In5Ga3Se8 (P3m1) (-1% uniaxial strain along [11-20]) was studied in r2SCAN+D3(BJ), where its average transverse strain equals 0.236 %.
MnZnCd2In3 (C2/m) was studied in HSE06 hybrid DFT, where its DOS spin polarization near EF equals -12.31 % and its largest atomic spin magnetic moment equals 4.465 μB.